DFT results

| compound | case | method | energy relative to the unstrained cell [meV/atom] | uniaxial stress, positive in tension [GPa] |
|---|---|---|---|---|
| CdTe | +4.5% uniaxial strain along [110], other dimensions held | PBEsol+D3(BJ) | 13.38 | 2.861 |